DFT results

We ran LAK on r²SCAN geometries on an O atom (neighbours Zn at 1.97 Å (which has 4 O), Zn at 1.98 Å (4 O), In at 2.16 Å (6 O), In at 2.18 Å (5 O); 3.59 Å from the defect) at an O vacancy (charge +1; the missing O was bonded to 2 In and 1 Zn; nearest metals In at 2.0 Å, In at 2.0 Å, Zn at 2.2 Å, Zn at 3.1 Å and Ga at 3.1 Å) in amorphous InGaZnO4 of low density (5.24 g/cm³) (remark: not checked against measurements; a learned potential made the glass; this form is never the stable one in HSE06) and found that its isotropic ¹⁷O hyperfine constant a_iso is -51.8 MHz, its principal ¹⁷O HFCC (smallest in magnitude) is -44.2 MHz, its ¹⁷O hyperfine tensor eigenvalue of second-largest magnitude is -44.3 MHz and its largest-magnitude ¹⁷O A-tensor principal component is -66.9 MHz.